First-principles data

| compound | symmetry | case | theory | remark | result |
|---|---|---|---|---|---|
| all-amorphous HfO2-on-InGaZnO4 stack | - | O atom (bonded to 1 Ga at 1.82 Å, 1 Hf at 2.01 Å and 1 In at 2.19 Å; 2.2 Å from the defect's centre; 0.9 Å into the amorphous InGaZnO4 from the interface) at an O vacancy (charge 0; 0.9 Å into the amorphous InGaZnO4 from the interface) in a stack | r2SCAN ΔSCF on HSE06 geometries | atoms' shifts narrowly missed their lab check; one small model of the interface | core-level O 1s binding-energy shift (relative to the same atom without the defect) -0.35 eV |
| the fourth transition state in the aqueous cleavage of the Si-Si bond of SiF3-SiH2F (a cluster model of silicon) by HF2⁻ | - | 3 further explicit waters, etchant at 1 mol/L, associative path; at this point: Si-Si breaks and H transfer | ωB97M-V/SMD//B3LYP-D4 | - | Si-Si Wiberg bond order (bond to the leaving group) 0.18; intrinsic atomic orbital charge on the central Si 2.01 e; intrinsic atomic orbital charge on the leaving Si 0.34 e |
| heavily doped CdTe (F-43m) with 6.25% substitution of Te by Sb ([Sb] = 9.0×10²⁰ cm⁻³) | - | periodic array of neutral dopants, at the undoped r2SCAN+rVV10 lattice, no spin-orbit coupling | HSE06 on r2SCAN geometries | not checked against measurements | Fermi level below the valence band edge (undoped host with as many holes in jellium) 0.209 eV |
| O diffusion along the coincidence interface of Ir(111) with N-terminated WC-type TaN(0001) | - | matched at 16:13 surface cells, rotated by 13.9°, TaN strained by 2.7% and 2.7% | RPBE | the same calculation in r2SCAN missed its lab check; an idealized interface; metastable, as the host can rebuild around the defect; some host atoms leave their sites in the lowest form | energy of the interstitial O above the most stable state of O there 0.00 eV |
| hexagonal lanthanum sesquioxide | P-3m1, trigonal | H–Hf complex (H_{i}–Hf_{La}), in its lowest form at each charge | DFT (r2SCAN) | not checked against measurements | lowest principal value of the elastic dipole (positive if it expands the crystal) (charge 0) -4.8 eV; middle principal value of the elastic dipole (positive if it expands the crystal) (charge 0) -2.5 eV; highest principal value of the elastic dipole (positive if it expands the crystal) (charge 0) 2.7 eV |
| adsorbate-free Mo(110) | - | band of the bend of OH bonded to three Mo (the higher in wavenumber of 2 such; one mode per cell) at the reacting site before the step OH* → O* + H* (earlier: OH is adsorbed alone), 1.1 nm² cell | rev-vdW-DF2 | such values missed their lab check in r2SCAN+rVV10 | harmonic wavenumber 586 cm-1 |
| amorphous indium-gallium oxide (1:1 In:Ga) | - | O atom (bonded to 1 In and 2 Ga; 2.88 Å from the defect) at an O vacancy holding two H (charge +2; as one H on metal and a hydroxyl; the missing O was bonded to 2 In and 1 Ga; nearest metals Ga at 1.8 Å, In at 2.3 Å, In at 2.9 Å, In at 3.7 Å and Ga at 3.7 Å) | DFT (r2SCAN) | not checked against measurements; a learned potential made the glass; without the cell's charged background, about 0.2 eV higher per unit of positive charge; with the core hole its sign may differ | initial-state O 1s binding-energy shift (relative to its element's mean in the defect-free film) 0.55 eV; initial-state O 1s binding-energy shift (relative to the same atom without the defect) 0.11 eV |
| MgO (magnesium monoxide) | - | N–N complex (N_{O}–N_{O}), charge -1, spin 1/2, about D2h symmetry, nucleus: Mg with 1 N at 2.09 Å and 5 O at 2.12 to 2.14 Å, 2.09 Å from the atom with the most spin, mean of 4 alike | DD-PBE0 on HSE06 geometries | - | quadrupole coupling eQVzz/h of ²⁵Mg -7.37 MHz; net spin on the atom (in its Voronoi cell) -0.002 electrons |
| amorphous SiO2 with 4.1 F per nm² | - | ligand transfer F* + NbCl5 → Cl* + NbFCl4, which hands Cl to a top Si atom (originally bonded to 3 O and 1 F), 1.45 nm² cell | transition-state theory on ωB97M-V//r2SCAN+rVV10 | r2SCAN+rVV10 missed its lab check on barriers; one patch of a glass that a learned potential made; the surface is metastable, as it has a lower form | log10 of the rate of crossing the barrier in s⁻¹ (from the gas at 1 Torr, per free site, 150 °C) -7.7; log10 of the rate of crossing the barrier in s⁻¹ (from the gas at 1 Torr, per free site, 250 °C) -6.3; log10 of the rate of crossing the barrier in s⁻¹ (from the gas at 1 Torr, per free site, 350 °C) -5.3; log10 of the rate constant of crossing the barrier in s⁻¹ (from the adsorbed state, 150 °C) -3.6; log10 of the rate constant of crossing the barrier in s⁻¹ (from the adsorbed state, 250 °C) -0.7; log10 of the rate constant of crossing the barrier in s⁻¹ (from the adsorbed state, 350 °C) 1.3 |
| hydroxylated m-HfO2(-111) with 2.3 terminal and 2.3 bridging OH groups per nm² | - | band of the Hf-O stretch of O bonded to Hf and Mo (mixed with the antisymmetric Hf-O stretch of O bonded to three Hf and Mo; Mo-O stretch of O bonded to three Hf and Mo; one mode per cell) at the reacting site after the step O-H* + MoO2Cl2 → O-MoO2Cl* + HCl, 1.3 nm² cell | r2SCAN+rVV10 | the product may have lower forms | mean length of the stretching bonds 2.198 Å; Cartesian force constant between the bond's two atoms (along the bond) 2.7 eV/Å²; share of the named motion in the band 43 % |
| adsorbate-free Ir(111) | - | surface Ir atom (bonded to 9 Ir, and to I of the adsorbate; level with the adsorbate-free surface's top heavy atom; one of 5 alike) beside intact adsorbed TiI4, coverage 0.98 per nm² | PBEsol ΔSCF on r2SCAN+rVV10 geometries | its lab check passed, but had no case like this; partly dissociated, with a bond stretched by over 18%; at best metastable, as a reacted form is lower | core-level Ir 4f7/2 binding energy (from the Fermi level, calibrated to one measured line) 60.48 eV; core-level Ir 4f7/2 binding-energy shift (relative to the substrate's own line) -0.32 eV |
| monoclinic (P21/c) Hf0.5Zr0.5O2 with Mg on 6.25% of the cation sites and Nb on 12.5% of the cation sites | - | stress-free, one quasi-random Hf13Zr13Nb4Mg2O64 cell | DFT (r2SCAN) | not checked against measurements | energy relative to the polar Pca21 phase -67.4 meV per formula unit |
| AlSb (aluminium antimonide) | - | Au substituting for Al | hybrid DFT (HSE06) | a further charge may be stable | highest stable charge 0.00 e; lowest stable charge -2 e |
| Si(110) surface capped with one H per outermost atom and then modified by adding HF at an areal density of 3.2 nm⁻² | - | recoil ejection of H from the surface, kick along the outward normal to the H atom, which has 1 H-Si bond to the surface and lies 0.03 Å below the highest atom, 1.25 nm² cell at 0 K, one trajectory after a recoil of 4.369 eV | r2SCAN molecular dynamics | - | kinetic energy of the H along the normal (at 1.92 fs) 3.53 eV; kinetic energy of the H along the normal (at 4.2 fs) 2.06 eV; kinetic energy of the H along the normal (at 7.23 fs) 0.95 eV; kinetic energy of the H along the normal (at 11.25 fs) 0.48 eV; kinetic energy of the H along the normal (at 18.03 fs) 0.24 eV |
| MoSi2 (moly disilicide) | I4/mmm, tetragonal | B at a vacancy trap on the Si sublattice, B next to 5 Si and 5 Mo, including the vacancy's formation, B taken from B2H6 with release of H2, removed Si referred to the pure element | RPBE on rescaled r2SCAN geometries | not checked against measurements; vacancy energies converge slowly with the cell's size in this crystal | solution energy (without zero-point energy) 1.70 eV; solution energy (with zero-point energy from r2SCAN) 1.33 eV |
| SiH2Cl2 on N(CH3)2-covered, Si-terminated NbSi2(10-12) (N(CH3)2 coverage 3.9 nm⁻²) | - | 1.53 nm² cell | r2SCAN+rVV10//rev-vdW-DF2 | the same calculation in rev-vdW-DF2 missed its lab check on clean surfaces; an adsorbed state may be short-lived; it may split as it lands; it binds differently on the clean surface | change in adsorption energy from the clean surface (positive if weaker) 0.56 eV |